{"formula": "HfFeSe", "sg": "F-43m", "case": "(110) surface, 8.1 Å film", "xc": "DFT-PBEsol", "remark": "doubtful", "DOS at the Fermi level [states/eV per atom]": 0.412}
{"formula": "Cs2AgYF6", "sg": "Fm-3m", "case": "neutral Y vacancy, 40-atom cell, μ_i = μ_i(pure element)", "xc": "WC", "remark": "doubtful: it includes the strain energy of another functional's geometry", "energy of formation [eV]": 11.9}
{"formula": "GeS", "sg": "R3m", "case": "(11-20) surface, 9.4 Å film", "xc": "HSE06@PBE", "calculated band gap E_g [eV]": 1.1, "lab value": "bulk GeS (orthorhombic, Pnma): band gap = 1.8 eV"}
{"formula": "VTaNbC3", "sg": "Imm2", "xc": "PET-MAD-S 1.6 (machine-learned potential)", "average volume per atom [Å³/atom]": 11}
{"formula": "(11-20) AuGaTe2 surface", "sg": "P3m1", "case": "d_slab = 4.4 Å", "xc": "DFT (LDA)", "E_surf [J/m²]": 0.2}
{"formula": "ScGaAl2O6", "sg": "R3", "case": "neutral Ga vacancy, 40-atom cell, μ_i = μ_i(pure element)", "xc": "rSCAN", "remark": "doubtful: it includes the strain energy of another functional's geometry", "energy of formation [eV]": 9.4}
{"formula": "(11-20) Ga4P2AsSb surface", "sg": "R3m", "case": "d_slab = 6.0 Å", "xc": "DFT-r2SCAN", "E_vac − E_CBM [eV]": 4.9}
{"formula": "Ca2NCl", "sg": "P-3m1", "xc": "DFT-PBE", "average volume per atom [Å³/atom]": 20}
{"formula": "(10-10) Mo3CrN4 surface", "sg": "P-3m1", "case": "d_slab = 4.9 Å", "xc": "DFT-r2SCAN", "remark": "doubtful: it includes the strain energy of another functional's geometry", "E_surf [J/m²]": 1.8}
{"formula": "wurtzite HgS", "sg": "P63mc", "case": "Cu substituting for Hg, 1 in 18", "xc": "DFT-PBE", "lattice parameter a [Å]": 4.197, "c-axis length [Å]": 6.888, "average bond length at the dopant site (4 nearest neighbors) [Å]": 2.324, "volumetric strain based on volume per atom [%]": -2.444}
{"formula": "Ge2STe", "sg": "Cm", "case": "neutral Ge self-interstitial, 36-atom cell, μ_i = μ_i(pure element)", "xc": "DFT-PBE", "energy of formation [eV]": 1.2}
{"formula": "(110) VPtNi surface", "sg": "Pmmm", "case": "d_slab = 8.5 Å", "xc": "DFT-PBEsol", "electronic density of states near the Fermi level (within about 0.2 eV) [states/eV per atom]": 1.126}
{"formula": "(010) PtPdSi2 surface", "sg": "P21/m", "case": "d_slab = 7.1 Å", "xc": "rev-vdW-DF2", "electronic density of states near the Fermi level (within about 0.2 eV) [states/eV per atom]": 0.365}
{"formula": "(001) Ru2Si surface", "sg": "Pnma", "case": "d_slab = 7.4 Å", "xc": "optB86b-vdW", "remark": "doubtful: it includes the strain energy of another functional's geometry", "E_surf [J/m²]": 2.7}
{"formula": "HfZrV4H8", "sg": "I-4", "xc": "optB86b-vdW", "electronic density of states near the Fermi level (within about 0.4 eV) [states/eV per atom]": 0.495, "ΔE_mix vs. I41/a HfV2H4 and I41/a ZrV2H4 [meV/atom]": -0.316}
{"formula": "Zn5S2Te3", "sg": "R3m", "xc": "Stillinger-Weber (force field)", "min. optical phonon freq. at Γ (imag. as negative) [cm⁻¹]": 40.30}